When Nb on Zn's site in ZnInGaO4 in R3m (ordered model, charge +3, no free-carrier scattering, 1e20 defects/cm³) is calculated with r²SCAN + T-matrix and Boltzmann transport (remark: this method missed its lab check on dopants that give free carriers; the defect's scattering is probably a little low; the real, disordered material conducts heat much less well), the average phonon-defect scattering rate at 0.5 THz is 0.065 ns⁻¹, the average phonon-defect scattering rate at 1 THz is 1.7 ns⁻¹ and the average phonon-defect scattering rate at 2 THz is 180 ns⁻¹.